DFT results

## amorphous In-Ga-Zn oxide (In:Ga:Zn = 2:2:1), In atom (bonded to 5 O; 3.48 Å from the defect) at interstitial H (charge -1; as H on metal; nearest metals Ga at 1.8 Å, In at 2.0 Å, In at 2.7 Å, In at 3.0 Å and Ga at 3.0 Å)
r²SCAN results
remark: such values missed their lab check, which had only other elements; a learned potential made the glass; usually not the lowest form at this charge
¹¹⁵In quadrupolar coupling constant C_Q: 125 MHz
electric-field-gradient (EFG) asymmetry η: 0.76

## a-InGaZnO (In:Ga:Zn = 4:1:1), In atom (bonded to 5 O at 2.08 to 2.24 Å), non-defective cell, melt-quench realization 1
r²SCAN results
remark: such values missed their lab check, which had only other elements; a learned potential made the glass
¹¹⁵In quadrupolar coupling constant C_Q: 282 MHz
electric-field-gradient (EFG) asymmetry η: 0.45

## a-InGaZnO (In:Ga:Zn = 5:1:6), In atom (bonded to 6 O; 3.15 Å from the defect) at interstitial H (charge +1; as a hydroxyl; nearest metals Zn at 2.3 Å, In at 2.4 Å, In at 2.5 Å, Zn at 2.6 Å and In at 3.0 Å)
HSE06 on r²SCAN geometries results
remark: such values missed their lab check, which had only other elements; a learned potential made the glass
¹¹⁵In quadrupolar coupling constant C_Q: -158 MHz

## low-density a-InGaZnO$_{4}$ (ρ = 4.75 g/cm³), In atom (bonded to 5 O at 2.04 to 2.23 Å) (the lower in coupling of 2 such), non-defective cell, melt-quench realization 8
r²SCAN results
remark: such values missed their lab check, which had only other elements; a learned potential made the glass
¹¹⁵In quadrupolar coupling constant C_Q: -305 MHz
electric-field-gradient (EFG) asymmetry η: 0.62

## a-InGaZnO (In:Ga:Zn = 2:1:2), In atom (neighbours O at 2.07, 2.12, 2.23 and 2.31 Å; H at 1.83 Å; nearest metal Zn at 3.17 Å; 1.83 Å from the defect) at an O vacancy holding one H (charge +1; as H on metal; the missing O was bonded to 3 In; nearest metals In at 2.1 Å, In at 2.1 Å, In at 2.6 Å, In at 3.3 Å and Zn at 3.5 Å)
r²SCAN results
remark: such values missed their lab check, which had only other elements; a learned potential made the glass
¹¹⁵In quadrupolar coupling constant C_Q: 224 MHz
electric-field-gradient (EFG) asymmetry η: 0.76

## a-InGaZnO (In:Ga:Zn = 5:1:3), In atom (neighbours O at 2.12, 2.15, 2.16, 2.21 and 2.31 Å; H at 1.88 Å; nearest metal In at 3.02 Å; 1.88 Å from the defect) at an O vacancy holding two H (charge 0; as two H on metals; the missing O was bonded to 3 In and 1 Zn; nearest metals In at 1.9 Å, In at 2.5 Å, In at 2.5 Å, Zn at 2.6 Å and In at 3.6 Å)
HSE06 on r²SCAN geometries results
remark: such values missed their lab check, which had only other elements; a learned potential made the glass
¹¹⁵In quadrupolar coupling constant C_Q: 188 MHz
electric-field-gradient (EFG) asymmetry η: 0.34

## amorphous ternary oxide containing indium and gallium in a mole ratio of 1 to 1, In atom (bonded to 5 O and 1 H; to 5 O without the defect; 1.80 Å from the defect) at interstitial H (charge -1; as H on metal; nearest metals Ga at 1.6 Å, In at 1.8 Å, Ga at 3.3 Å, In at 3.3 Å and In at 3.5 Å)
HSE06 on r²SCAN geometries results
remark: such values missed their lab check, which had only other elements; a learned potential made the glass; usually not the lowest form at this charge; includes a lasting rearrangement of the glass
¹¹⁵In quadrupolar coupling constant C_Q: 177 MHz

## amorphous ternary oxide containing indium and zinc in a mole ratio of 1 to 1, In atom (bonded to 6 O; 3.89 Å from the defect) at an O vacancy (charge 0; the missing O was bonded to 1 In and 3 Zn; nearest metals In at 1.7 Å, Zn at 1.7 Å, Zn at 1.7 Å, Zn at 2.6 Å and Zn at 3.3 Å)
LAK on r²SCAN geometries results
remark: such values missed their lab check, which had only other elements; a learned potential made the glass
¹¹⁵In quadrupolar coupling constant C_Q: -164 MHz